Computed values

formula  symmetry  method  ΔHf [eV/atom]
Hf3SiO8  P-43m, #215  DFT (r2SCAN)  -3.6
KNaTeO3·3H2O  P31c, #159  DFT (r2SCAN)  -1.3
SrLaGaO4 (strontium lanthanum gallate)  I4mm, #107  DFT (r2SCAN)  -3.0
BeLiP  P4/nmm, #129  DFT (r2SCAN)  -0.7
Al10PdBa3O20  C2/m, #12  DFT (r2SCAN)  -3.1
Sr2LiSiO4F  P21/m, #11  DFT (r2SCAN)  -3.3
Zr4ON  I41md  DFT (r2SCAN)  -1.7
Hg2ZnS3  P3m1  DFT (r2SCAN)  -0.4
MoIn2O6  P42/mnm, #136  DFT (r2SCAN)  -1.9
SnB2O3F2  P31m  r2SCAN+rVV10  -2.6
AgSiP  R3m, #160  DFT (r2SCAN)  -0.1
perovskite RhBiO3  -  DFT (r2SCAN)  -1.1